Compound, Symmetry, Theory, Mixing enthalpy with respect to Amm2 In4P3As and Amm2 Al4P3As [meV/atom]
Al3AsInP3, Amm2, GFN1-xTB (tight binding), -140.5